- free-standing (010) slab of polar orthorhombic (Pca21) HfO2 with 2 cation layers, polar axis c, with 2 H2O taken up on each face per 26 Å² cell: r2SCAN+rVV10 (remark: not checked against measurements) energy relative to the bulk monoclinic (P21/c) phase and free H2O at 0 K -60.6 meV per cation